Calculated properties

When the (100) facet of ZrGa₂Al (I4̄m2) (3.9 Å film) is calculated with r2SCAN, the surface energy is 1.66 J/m². We ran r2SCAN-L on the (010) surface of MgCoAs (Pnma) (7.9 Å film) (remark: doubtful: it includes the strain energy of another functional's geometry) and found that its surface energy is 1.09 J/m². When Zr₃RhCu₂Al₃ (P6̄2m) is calculated with vdW-DF3-opt1, the theoretical band gap is 0.00 eV. When P replacing Te in Mo₃S₃Se₂Te (P3m1) (1 in 4) is calculated with r2SCAN+D3(BJ), the lattice constant a is 3.265 Å, the lattice constant c is 19.02 Å, the mean distance from the doped site to its 3 nearest neighbours is 2.432 Å and the change in volume per atom is -1.640 %. When the neutral Al vacancy in Ga₃AlSb₄ (Amm2) (32-atom cell, from the pure elements) is calculated with MACE-MPA-0+D3(BJ) (machine-learned potential), the formation energy is 1.37 eV. We ran LDA on Cd replacing Sn (site 2 of 5) in Y₂Rh₃Sn₅ (Cmc2₁) (10% Cd) and found that its density of states within about 0.4 eV of the Fermi level is 0.514 states/eV per atom. We ran r2SCAN on the (11-20) surface of Mg4Au3Cu (R-3m) (9.1 Å film) and found that its density of states within about 0.2 eV of the Fermi level is 0.353 states/eV per atom. We ran PBEsol on the (110) facet of TiNi₂Ga (P4/mmm) (8.5 Å film) and found that its work function is 4.30 eV. When the (10-10) surface of Ba5Ca (P-62m) (19.1 Å film) is calculated with HSE12s (remark: doubtful: the cells may differ in a second way, such as a distortion that only some of them made, so their differences needn't come from the stated change), the density of states within about 0.2 eV of the Fermi level is 1.443 states/eV per atom. We ran PBEsol on Zr₄PtIn₃ (P4/mmm) and found that its density of states within about 0.4 eV of the Fermi level is 0.736 states/eV per atom. When the (100) facet of HfTiB₄ (I4̄m2) (6.4 Å film) is calculated with SevenNet-0+D3(BJ) (machine-learned potential), the surface energy is 3.78 J/m². We ran PBEsol on Ni replacing Au (site 3 of 3) in Pd₂Au₅Zn (Pbam) (1 in 20) and found that its density of states within about 0.4 eV of the Fermi level is 0.390 states/eV per atom. We ran HSE06 on a thin (112̄0)-oriented layer of TiAuAl (about 9 Å thick, with In for the outermost Al) and found that its work function is 4.58 eV. When a neutral La-on-Ag antisite defect (16-fold site) in LaAg₅ (F4̄3m) (24-atom cell) is calculated with HSE06, the density of states within about 0.4 eV of the Fermi level is 0.471 states/eV per atom. We ran HSE06 on P replacing Ge (next to 1 Ge, 1 Si and 2 Sn) in Sn₂SiGe₂ (Cm) (25% P) and found that its density of states within about 0.4 eV of the Fermi level is 0.192 states/eV per atom. We ran HSE06 on the (101) surface of K2MnCl4Br2 (I4/mmm) (5.7 Å film) and found that its electron affinity is 5.55 eV. When a neutral Pd-on-Mn antisite defect in MnPdO₄ (C2/m) (36-atom cell) is calculated with HSE06 (remark: not the ground state), the theoretical widest gap near the Fermi level is 2.684 eV, the theoretical gap between filled and empty levels is 2.684 eV, the net spin moment of the cell is 15 μB and the largest spin moment on one atom is 2.830 μB. When the (101) surface of MoCuAl4 (P4/mmm) (13.5 Å film) is calculated with r2SCAN (remark: doubtful: the cells may differ in a second way, such as a distortion that only some of them made, so their differences needn't come from the stated change), the work function is 4.18 eV. We ran HSE06 on CaAg₄Bi (F4̄3m) and found that its density of states within about 0.4 eV of the Fermi level is 0.322 states/eV per atom. When the (110) surface of Ta2SnO6 (C2/m) (3.5 Å film) is calculated with r2SCAN+rVV10 (remark: doubtful: the cell's symmetry or starting geometry may have kept it from a lower structure), the theoretical band gap is 2.76 eV. When Ta₁₁CdS₂₄ (P6̄2m) is calculated with r2SCAN+D3(BJ), the density of states within about 0.4 eV of the Fermi level is 0.452 states/eV per atom. We ran PBEsol on Mg replacing Cr in InCrO₂ (R3̄m) (1 in 7) (remark: doubtful: the moment doesn't fit the electron count, so bands are partly filled on this k-mesh) and found that its density of states within about 0.4 eV of the Fermi level is 0.365 states/eV per atom, its spin polarisation near the Fermi level is 80.29 %, its net spin moment of the cell is 16.87 μB and its largest spin moment on one atom is 2.379 μB. We ran HSE06 on a thin (001)-oriented layer of Fe₂Pd₈Au (about 12 Å thick (on the ordered crystal's own axes)) (remark: doubtful: the cells may be in different spin or electronic states, so their differences needn't come from the stated change) and found that its work function is 4.39 eV. We ran r2SCAN on MgLa₃Al (Cmcm) and found that its formation energy is -0.20 eV per atom. When a (001) film of BaCaSn (about 10 Å thick) is calculated with HISS, the theoretical band gap is 0.68 eV. We ran PET-OMat-S (machine-learned potential) on the (100) surface of Zr6AuAg (I4/mmm) (6.7 Å film) and found that its surface energy is 1.47 J/m². We ran PBEsol on the (100) surface of CaHOF (Pmn21) (7.0 Å film) and found that its ionization energy is 6.05 eV. When Ba3Mn2S6 (Fmmm) is calculated with PBEsol, the density of states within about 0.4 eV of the Fermi level is 0.327 states/eV per atom, the spin polarisation near the Fermi level is 71.08 % and the largest spin moment on one atom is 3.413 μB. When Sc4Au3In (R-3m) is calculated with HSE06 (remark: doubtful: it includes the strain energy of another functional's geometry), the formation energy is -0.77 eV per atom. When the (100) facet of MgZr₃ (Pmmn) (10.3 Å film) is calculated with r2SCAN+SOC, the density of states within about 0.2 eV of the Fermi level is 1.057 states/eV per atom. We ran DD-r2SCANH on Sb replacing Te in Ga₂S₂Te (I4₁md) (1 in 8) and found that its theoretical widest gap near the Fermi level is 2.279 eV, its theoretical gap between filled and empty levels is 2.279 eV, its net spin moment of the cell is 1 μB and its largest spin moment on one atom is 0.555 μB. As measured, TaB2 (P6/mmm) has a band gap of 0 eV (metallic, no gap). When AlB2-type TaB2 (P6/mmm) is calculated with HISS, the theoretical band gap is 0.00 eV.